First-principles data

rev-vdW-DF2 predicts that the (0 0 1) surface plane of orthorhombic rhodium monogermanide (film thickness 6.5 Å) (remark: doubtful: it includes the strain energy of another functional's geometry) has a surface energy per unit area of 1.74 J/m2.

GGA-PBE gives a zirconium-on-hafnium substitution (Zr_{Hf}) in D023 hafnium trialuminide (space group I4/mmm) (x_Zr = 25%) a density of states N(E) averaged over approximately EF ± 0.4 eV of 0.300 states/eV per atom.